Calculated properties

crystal, symmetry, theory, remark, excess enthalpy over a mechanical mixture of P63/mmc PtTe and P63/mmc PtSe [meV per atom]
Pt3Te2Se, R32, r2SCAN, doubtful: the cell and its end members may not have kept one structure, 0.801